Task: estimate the collision-limit rate theory on PW6B95-D3(BJ)//ωB97X-D3(BJ) result for the gas-phase ligand exchange ScCp2Cl + Al(CH3)3 → Sc(CH3)Cp2 + Al(CH3)2Cl (remark: not checked against measurements; no saddle was found, and the real rate may be far lower).
Answer: log10 of an upper bound on the high-pressure-limit rate coefficient in cm³ molecule⁻¹ s⁻¹ at 100 °C -18.3, log10 of an upper bound on the high-pressure-limit rate coefficient in cm³ molecule⁻¹ s⁻¹ at 200 °C -16.3, log10 of an upper bound on the high-pressure-limit rate coefficient in cm³ molecule⁻¹ s⁻¹ at 300 °C -15.0 and log10 of an upper bound on the high-pressure-limit rate coefficient in cm³ molecule⁻¹ s⁻¹ at 400 °C -14.1

Task: estimate the collision-limit rate theory on r2SCAN-D4//ωB97X-D3(BJ) result for the gas-phase ligand-exchange reaction MoH₃Cl₂ + BH₃ → MoH₄Cl + BH₂Cl (remark: not checked against measurements; no saddle was found, and the real rate may be far lower; the pair may lose H2 instead).
Answer: log10 of an upper bound on the high-pressure-limit rate coefficient in cm³ molecule⁻¹ s⁻¹ at 100 °C -16.5, log10 of an upper bound on the high-pressure-limit rate coefficient in cm³ molecule⁻¹ s⁻¹ at 200 °C -14.8, log10 of an upper bound on the high-pressure-limit rate coefficient in cm³ molecule⁻¹ s⁻¹ at 300 °C -13.6 and log10 of an upper bound on the high-pressure-limit rate coefficient in cm³ molecule⁻¹ s⁻¹ at 400 °C -12.8

Q: What does collision theory for hard spheres 5 Å across give for the ligand-exchange reaction (cod)Pt(CH₃)₂ + AlH(CH₃)₂ → (cod)PtH(CH₃) + Al(CH₃)₃ in the gas phase (cod: 1,5-cyclooctadiene) (remark: not checked against measurements; no saddle was found, and the real rate may be far lower; one step's saddle wasn't found in DFT)?
A: The log10 of an upper bound on the high-pressure-limit rate coefficient in cm³ molecule⁻¹ s⁻¹ at 100 °C is -9.5, the log10 of an upper bound on the high-pressure-limit rate coefficient in cm³ molecule⁻¹ s⁻¹ at 200 °C is -9.5, the log10 of an upper bound on the high-pressure-limit rate coefficient in cm³ molecule⁻¹ s⁻¹ at 300 °C is -9.4 and the log10 of an upper bound on the high-pressure-limit rate coefficient in cm³ molecule⁻¹ s⁻¹ at 400 °C is -9.4.

Q: What does collision-limit rate theory on r2SCAN-D4//ωB97X-D3(BJ) give for the gas-phase ligand-exchange reaction HfHI₃ + BH₃ → HfH₂I₂ + BH₂I (remark: not checked against measurements; no saddle was found, and the real rate may be far lower; the pair may be trapped as a complex)?
A: The log10 of an upper bound on the high-pressure-limit rate coefficient in cm³ molecule⁻¹ s⁻¹ at 100 °C is -25.5, the log10 of an upper bound on the high-pressure-limit rate coefficient in cm³ molecule⁻¹ s⁻¹ at 200 °C is -21.7, the log10 of an upper bound on the high-pressure-limit rate coefficient in cm³ molecule⁻¹ s⁻¹ at 300 °C is -19.2 and the log10 of an upper bound on the high-pressure-limit rate coefficient in cm³ molecule⁻¹ s⁻¹ at 400 °C is -17.4.

Q: What does collision theory for hard spheres 5 Å across give for the gas-phase reaction Hf(CH3O)(MeCp)2(CH3) + Si(O)(OSiH3)2 → Hf(OSi(CH3)(OSiH3)2)(CH3O)(MeCp)2 (second reactant: a molecular model of a silanone, which is an Si=O; surface modeled: silica) (remark: not checked against measurements; no saddle was found, and the real rate may be far lower)?
A: The log10 of an upper bound on the high-pressure-limit rate coefficient in cm³ molecule⁻¹ s⁻¹ at 100 °C is -9.7, the log10 of an upper bound on the high-pressure-limit rate coefficient in cm³ molecule⁻¹ s⁻¹ at 200 °C is -9.6, the log10 of an upper bound on the high-pressure-limit rate coefficient in cm³ molecule⁻¹ s⁻¹ at 300 °C is -9.6 and the log10 of an upper bound on the high-pressure-limit rate coefficient in cm³ molecule⁻¹ s⁻¹ at 400 °C is -9.5.

Task: estimate the collision-limit rate theory on PW6B95-D3(BJ)//ωB97X-D3(BJ) result for the gas-phase protolysis ZnCl2 + CH3CH(CH3)OH → Zn(CH3CH(CH3)O)Cl + HCl (remark: the same calculation in ωB97M-V missed its lab check on rates; no saddle was found, and the real rate may be far lower).
Answer: log10 of an upper bound on the high-pressure-limit rate coefficient in cm³ molecule⁻¹ s⁻¹ at 100 °C -22.1, log10 of an upper bound on the high-pressure-limit rate coefficient in cm³ molecule⁻¹ s⁻¹ at 200 °C -19.5, log10 of an upper bound on the high-pressure-limit rate coefficient in cm³ molecule⁻¹ s⁻¹ at 300 °C -17.9 and log10 of an upper bound on the high-pressure-limit rate coefficient in cm³ molecule⁻¹ s⁻¹ at 400 °C -16.7

Q: What does collision-limit rate theory on PBE0-D3(BJ)//ωB97X-D3(BJ) give for the homogeneous gas-phase protolytic reaction between ScCl₂I and HI producing ScClI₂ and HCl (remark: the same calculation in ωB97M-V missed its lab check on rates; no saddle was found, and the real rate may be far lower)?
A: The log10 of an upper bound on the high-pressure-limit rate coefficient in cm³ molecule⁻¹ s⁻¹ at 100 °C is -10.9, the log10 of an upper bound on the high-pressure-limit rate coefficient in cm³ molecule⁻¹ s⁻¹ at 200 °C is -10.6, the log10 of an upper bound on the high-pressure-limit rate coefficient in cm³ molecule⁻¹ s⁻¹ at 300 °C is -10.4 and the log10 of an upper bound on the high-pressure-limit rate coefficient in cm³ molecule⁻¹ s⁻¹ at 400 °C is -10.3.

Task: estimate the collision theory for hard spheres 5 Å across result for the gas-phase abstraction SiH(N(CH3)2)3 + Cl → Si(N(CH3)2)3 + HCl (remark: not checked against measurements; no saddle was found, and the real rate may be far lower).
Answer: log10 of an upper bound on the high-pressure-limit rate coefficient in cm³ molecule⁻¹ s⁻¹ at 100 °C -9.4, log10 of an upper bound on the high-pressure-limit rate coefficient in cm³ molecule⁻¹ s⁻¹ at 200 °C -9.3, log10 of an upper bound on the high-pressure-limit rate coefficient in cm³ molecule⁻¹ s⁻¹ at 300 °C -9.3 and log10 of an upper bound on the high-pressure-limit rate coefficient in cm³ molecule⁻¹ s⁻¹ at 400 °C -9.3